First-principles data

compound; symmetry; method; lattice constant a [Å]; lattice constant c [Å]
Pb2HfSnO6; R3; hybrid DFT (HSE06); 5.792; 14.33
CaGeN; P4/nmm; DFT (r2SCAN); 3.643; 7.172